First-principles data

1. Ge2BiSbTeSe4 (Cm), biaxial ε∥ = -1.2%, (100) plane: DFT (PBE) theoretical band gap 0.2 eV
2. zinc-blende germanium carbide, biaxial ε∥ = +3%, (001) plane: PBE0@PBE theoretical band gap 2.5 eV